{"compound": "GaFeRbF6", "space_group": "P312, no. 149", "system": "+3.6% shear strain between [0001] and [1-100]", "method": "HSE06", "remark": "doubtful: the cells may differ in a second way, such as a distortion that only some of them made, so their differences needn't come from the stated change", "energy relative to the unstrained cell [meV/atom]": 0.735}
{"compound": "Zr7Hf2C6", "space_group": "P1, no. 1", "method": "PBEsol", "volume [Å³/atom]": 15.1}